Computed values

crystal & system & functional & remark & solution energy (taking up HF and NH3 and giving off H2O) [eV per N] \\
\hline
freestanding (101)-oriented tetragonal HfO2 (P42/nmc) thin film with a thickness of 6 cation layers & indexed on a 3.6 × 3.6 × 5.2 Å cell, bare, doped with 1 N for O and 1 F for O per 45 Å² cell, dopants in the middle layers & one-shot HSE06 on r²SCAN+rVV10 orbitals and geometries & not checked against measurements; the doped film is only metastable & 1.927 \\